Computed values

monoclinic TiPt$_4$Pd$_3$Si$_8$ (space group Pm), Ru replacing Pt (site 3 of 4), 1 out of 8 by TM (remark: doubtful: it includes the strain energy of another functional's geometry) -> substitution energy -0.04 eV
tetragonal Y$_2$CoNiB$_2$N$_2$ (space group P$\bar{4}$m2), Cd replacing Co, 1 out of 4 by r2SCAN+rVV10 -> substitution energy 2.47 eV
Mo6BiSe8 (space group R-3), S substituting for Se (4-fold site), 1 in 16 by GFN1-xTB (tight binding) (remark: doubtful: the cells may differ in a second way, such as a distortion that only some of them made, so their differences needn't come from the stated change) -> density of states within about 0.4 eV of the Fermi level 0.610 states/eV per atom
orthorhombic Cu$_2$CdSiS$_4$ (space group Pmn2$_1$), Ta replacing Cu, 1 out of 8 by r2SCAN+rVV10 (remark: doubtful: it includes the strain energy of another functional's geometry) -> substitution energy 3.75 eV
monoclinic Sc$_4$AsTe$_4$ (space group C2/m), neutral vacant Te site (5-fold site), 27-atom host supercell by r²SCAN -> mean outward shift of the defect site's first shell of neighbours 0.052 Å, largest shift of a host atom 0.092 Å
trigonal NaFeAlH$_6$ (space group P312), neutral F interstitial, 72-atom host supercell by PBEsol (remark: doubtful: the cell's symmetry or starting geometry may have kept it from a lower structure) -> largest spin moment on one atom 0.139 μB
MnZnF4 (space group P21/c), (010) surface, 9.6 Å film by SOGGA (remark: not the ground state; doubtful: it includes the strain energy of another functional's geometry) -> surface energy 0.50 J/m2
Hf3S4Te2 (space group P3m1) by EV93 -> density of states within about 0.4 eV of the Fermi level 0.203 states/eV per atom
Zr3NiO (space group Cmcm), Si substituting for Ni, 1 in 6 by PBEsol -> density of states within about 0.4 eV of the Fermi level 0.715 states/eV per atom
tetragonal TaCu (space group P4/nmm) by rVV10 -> density of states within about 0.2 eV of the Fermi level 0.763 states/eV per atom, mean Fermi velocity 4.520 10⁵ m/s
MoIr3Al2 (space group P4/mmm), (101) surface, 13.8 Å film by PET-OMAD-S (machine-learned potential) -> surface energy 2.76 J/m2
hexagonal Ca$_3$IrAl$_3$Si$_2$(10$\bar{1}$0) surface (space group P$\bar{6}$2m), film thickness 11.8 Å by PBEsol -> density of states within about 0.2 eV of the Fermi level 0.613 states/eV per atom
orthorhombic SrMg$_5$In$_2$(010) surface (space group Immm), film thickness 8.7 Å by r2SCAN+D3(BJ) -> work function 3.43 eV
YAlN2 (space group P4/mmm) by r²SCAN -> hole mass (harmonic mean over directions) 0.297 m_e, energy of mixing from YN and AlN in the Fm-3m structure 536.1 meV/atom
tetragonal Au$_4$Cu(101) surface (space group I4/mmm), film thickness 5.7 Å by PBEsol -> work function 5.09 eV
cubic perovskite strontium nickelate by PBEsol+DMFT -> largest lasting moment of a d shell in the paramagnet 0.077 μB, largest instantaneous moment of a d shell 1.209 μB
CrMn5 (space group Amm2) by MEAM (force field) -> volume 12.4 Å³/atom
monoclinic HfV$_3$O$_8$ (space group Cm), neutral vacant vanadium site (site 2 of 3), 36-atom host supercell, chemical potentials taken from the elemental phases by r²SCAN (remark: doubtful) -> formation energy 4.93 eV
orthorhombic BiAsSe(110) surface (space group Pnma), film thickness 7.0 Å by mBEEF (remark: doubtful: it includes the strain energy of another functional's geometry) -> surface energy 0.26 J/m2
tetragonal ZnTiN$_2$ (zinc titanium nitride) (space group I$\bar{4}$2d), neutral antisite Zn on the Ti sublattice, 40-atom host supercell by r2SCAN+D3(BJ)-ATM -> net spin moment of the cell 2 μB, largest spin moment on one atom 0.240 μB
tetragonal TiAgAl$_2$ (space group I$\bar{4}$m2), neutral antisite Al on the Ag sublattice, 36-atom host supercell, chemical potentials taken from the elemental phases by PBEsol -> formation energy -0.88 eV
monoclinic IrPS$_3$Se (space group C2/m) by LDA -> hole mass (harmonic mean over directions) 1.067 m_e
orthorhombic MgZn$_2$S$_2$Te (space group Imm2), Ca replacing Mg, 1 out of 5 by LDA (remark: doubtful: it includes the strain energy of another functional's geometry) -> substitution energy -0.70 eV
cubic NaTl$_2$AlF$_6$ (space group Fm$\bar{3}$m), neutral vacant Al site, 40-atom host supercell by PBEsol -> net spin moment of the cell 1 μB